Calculated properties

* AgCuF3 [#62], (001) face, 11.0 Å film: MGGAC maximum spin magnetic moment on a single atom 0.820 Bohr magnetons
* Nb5S4 [#87], phosphorus replacing sulfur, 1 in 12: HSE06 substitution energy 0.1 eV